Computed values

crystal & symmetry & functional & electron-phonon coupling λ \\
\hline
Rh7Nb & Fm-3m & linear response in PBEsol & 0.41 \\